C3 Nb1 Ta2 (space group Immm, no. 71) by PET-OMat-S (machine-learned potential) (remark: without LO-TO splitting) => ω_max(Γ) 609 cm⁻¹